rVV10 predicts that rhombohedral ZrSHCl (space group R3m, #160) (uniaxially strained by -1.2% along [1-100]) has a volume of 17.2 Å³/atom.